At the level of a mean-field microkinetic model on optB88-vdW//rev-vdW-DF2 (worse than guessing on published processes), thermal atomic layer deposition of Ni2Al3 from Ni(PF3)4, followed by Al(CH3)3 and then H2, on the Al-terminated Ni2Al3(10-11) surface (doses: 10 Pa for 2 s then 100 Pa for 10 s then 100 Pa for 10 s, with 5 s purges) (remark: this model missed its lab check; saturation is unsure, as dense layers rebuild the surface; no growth of Ni2Al3, with solid C favoured; that may be false, as this functional puts deposition too far uphill; the co-reactant alone keeps depositing its own metal) shows a net Al deposition per ALD cycle at 400 °C of 0.00 atoms/nm² and a net Ni deposition per ALD cycle at 400 °C of 0.00 atoms/nm².
At the level of a mean-field microkinetic model on optB88-vdW//rev-vdW-DF2 (worse than guessing on published processes), thermal ALD of CuAl2 on Al/Cu-terminated θ-CuAl2(101) from [CuCl]3, then AlH(CH3)2 (doses: 10 Pa for 2 s then 100 Pa for 10 s, with 5 s purges) (remark: this model missed its lab check; growth may be false or begin too cold, as the functionals may put it too far downhill; growth from the precursor alone may be false; saturation is unsure, as dense layers rebuild the surface; unlimited, CVD-like growth from an endless supply of gas; the amount may depend on the film's assumed reach; the co-reactant alone keeps depositing its own metal; the outcome rests on a by-product's vapour pressure, which is very unsure) shows a net Al deposition per ALD cycle at 100 °C of 110 atoms/nm² and a net Cu deposition per ALD cycle at 100 °C of 76 atoms/nm².
According to a mean-field microkinetic model on rev-vdW-DF2 (worse than guessing on published processes), thermal ALD of CuAl on Al/Cu-terminated η2-CuAl(001) (axes b < c < a) from Cu(hfac)(cod), then AlH(CH3)2 (doses: 10 Pa for 2 s then 100 Pa for 10 s, with 5 s purges, cod: 1,5-cyclooctadiene, hfac: hexafluoroacetylacetonate) (remark: this model missed its lab check; the precursor already loosens a ligand as it lands; the model has no sink for the precursor's carbon, so any that stays limits growth; some by-products' volatility is assumed; saturation is unsure, as dense layers rebuild the surface; the cycles deposit an excess of the co-reactant's metal, off the film's composition, with solid Al2O3 favoured; the co-reactant alone keeps depositing its own metal) has a net Al deposition per ALD cycle at 400 °C of 4.1e+06 atoms/nm² and a net Cu deposition per ALD cycle at 400 °C of 0.30 atoms/nm².
At the level of a mean-field microkinetic model on rev-vdW-DF2 (worse than guessing on published processes), thermal ALD of Al3Ti on Al-terminated Al3Ti(110) from Ti(CH3CH(CH3)O)4, then Al(N(CH3)2)3, then H2 (doses: 10 Pa for 2 s then 100 Pa for 10 s then 100 Pa for 10 s, with 5 s purges) (remark: this model missed its lab check; the model has no sink for the precursor's carbon, so any that stays limits growth; saturation is unsure, as dense layers rebuild the surface; no growth of Al3Ti, with solid TiC favoured; that may be false, as this functional puts deposition too far uphill; not yet steady) shows a net Al deposition per ALD cycle at 200 °C of 0.041 atoms/nm² and a net Ti deposition per ALD cycle at 200 °C of 0.015 atoms/nm².